When a single Re adatom on the Fe(100) surface is calculated with RPBE, the distance to the nearest Fe atom (at the easiest hop's saddle) is 2.18 Å, the height above the clean surface's outermost atom (at the easiest hop's saddle) is 0.94 Å, the Bader charge (at the easiest hop's saddle) is -0.31 e and the magnitude of its Hirshfeld spin moment (at the easiest hop's saddle) is 1.33 μB.